Computed values

formula & space group & case & functional & result \\
\hline
Pb$_{2}$SSe & R$\bar{3}$m & neutral interstitial lead (Pb$_\text{i}$), 28 atoms/cell & r2SCAN meta-GGA & greatest distance moved by any host atom 1.332 angstrom \\
fluorite-type BaCl$_{2}$ & - & neutral copper in an interstitial position (Cu$_\text{i}$), 24 atoms/cell & r2SCAN meta-GGA & total magnetic moment per cell 1 μ_B; largest on-site spin moment 0.263 μ_B \\
CSi3 & P3m1 & neutral Si vacancy (next to 3 C), 36-atom cell & r2SCAN meta-GGA & DOS within ~0.4 eV of E$_{F}$ 0.115 states/eV per atom \\
CuTiO2 & R-3m & (11-20) surface, 8.7 Å film & DFT (PBE) & surface formation energy 0.99 J/m^2 \\
pyrite-type CdS2 & Pa-3 & (001) surface, 6.3 Å film & DFT (PBE) & surface formation energy 0.22 J/m^2 \\
SnSiS2Se2 & C2 & - & DFT-LDA & harmonic average of the effective mass of holes over crystal directions 0.621 m0 \\
(010) AlGa$_{3}$N$_{4}$ surface & Cm & film 7.9 angstroms in thickness & DFT (PBEsol) & surface formation energy 2.02 J/m^2 \\
PbBrI & P3m1 & sheet, 3 layers & HSE06@PBE & calculated min. direct gap 3.045 eV \\
HfTi$_{3}$ & P4/mmm & - & DFT (PBEsol) & calculated band-gap energy 0.00 eV \\
WMoS$_{3}$Se & P3m1 & tantalum incorporated on the molybdenum sublattice (Ta$_\text{Mo}$), on 1 of 4 sublattice sites & r2SCAN+D3(BJ) & cell parameter a 3.229 angstrom; lattice constant c 12.37 angstrom; mean distance between the dopant and its 6 nearest neighbours 2.436 angstrom; volumetric strain based on volume per atom 0.498 % \\
InGaAs2 & P3m1 & - & PET-OMAD-S+D3(BJ) (machine-learned potential) & V/N 24.7 Å3/atom \\
HfZrN$_{2}$ & P$\bar{6}$m2 & carbon incorporated on the nitrogen sublattice (C$_\text{N}$), dopant: C, 25% & DFT (PBE) & DOS within ~0.4 eV of E$_{F}$ 0.263 states/eV per atom \\